DFT results

DFT-LDA predicts that Ta2CSi in R-3m (remark: doubtful: it includes the strain energy of another functional's geometry) has an energy of formation of -0.42 eV/atom.